First-principles data

wurtzite BeO (space group P63mc), N on O's site
functional: HSE06
shortest N–Be bond length, q = +1: 1.70 Å
Δr(N) from the lattice site, q = +1: 0.19 Å
shortest N–Be bond length, q = 0: 1.65 Å
Δr(N) from the lattice site, q = 0: 0.13 Å
shortest N–Be bond length, q = -1: 1.59 Å
Δr(N) from the lattice site, q = -1: 0.01 Å